Calculated properties

Q: What does LAK on r2SCAN geometries give for a Ga atom (bonded to 4 O; 2.98 Å from the defect) at an O vacancy (charge +2; the missing O was bonded to 1 Ga and 2 Zn; nearest metals Zn at 2.4 Å, Zn at 2.5 Å, Ga at 3.0 Å, Zn at 3.6 Å and Zn at 3.6 Å) in amorphous multicomponent oxide with In, Ga and Zn cations in a mole ratio of 1:1:2 (remark: such values missed their lab check; a learned potential made the glass)?
A: The quadrupole coupling C_Q of ⁷¹Ga is 21.1 MHz.